First-principles data

rock salt lead(II) selenide, Pb-site In / DD-RSH-CAM (remark: spin-orbit coupling matters here, and is left out; a charge may not be stable; this method missed its lab check) / (-/+) thermodynamic transition level above the valence band edge 0.46 eV / (-/+) thermodynamic transition level below the conduction band edge 0.08 eV
O vacancy close to the SiO<sub>2</sub>/Si<sub>0.25</sub>Ge<sub>0.75</sub>(001) interface, with unstrained Si<sub>0.25</sub>Ge<sub>0.75</sub>, 0.1 Å into the Si0.25Ge0.75 from interface 1, total charge 0, reaction: Si-Si + HF → Si-F + H-Si / hybrid DFT (HSE06) (remark: one path at one site in one model; an end point may not be fully relaxed; not checked against measurements) / IS energy referenced to the separated reactants, neutral site and gas-phase HF 0.02 eV / apparent activation energy relative to the separated neutral site and gas-phase HF 1.93 eV / final-state energy relative to the isolated neutral site and gas-phase HF 0.12 eV